Computed values

We ran PBEsol on AuGaS2 (space group I-42d) (remark: doubtful: two programs disagree under PBEsol) and found that its volume per atom is 20.7 Å³ per atom.
We ran r²SCAN on Cd4MgO5 (space group I4/m) and found that its volume per atom is 12.5 Å³ per atom.